Computed values

* initially bare tetragonal SrTiO3(001), SrO-ended, after adsorbing 5.0 HBr per nm², removal of one surface atom as SrBr2(g), 1.21 nm² cell: r²SCAN+rVV10 (remark: not checked against measurements; a rebuilt layer, which a real surface needn't reach; an upper bound) removal energy (at the easiest site found, with any ligands taken from the surface) 3.75 eV
* Si(111) surface with every top-layer Si capped by one OH, after 7.8 OH per nm² are exchanged for Cl, removal of one surface atom as SiCl(g), in-plane supercell area: 1.15 nm2: RPBE//r²SCAN+rVV10 (remark: not checked against measurements; an upper bound) removal energy (at the easiest site found, with any ligands taken from the surface) 4.87 eV